| Compound | Case | Theory | Remark | Reacting W–O bond distance at the saddle point [Å] | TS W···F distance, shorter reacting contact [Å] | Longer reacting W–F bond distance at the saddle point [Å] |
|---|---|---|---|---|---|---|
| bare W(110) surface | reaction [C2H3O2]* + WF6 → F* + [C2H3O2]WF5* at a full inhibitor layer of acetic acid (bound by AcOH → C2H3O2* + ½ H2; 7.4 per nm²), 1.48 nm² cell | r2SCAN+rVV10 | its electronic state is in doubt | 1.98 | 2.19 | 3.77 |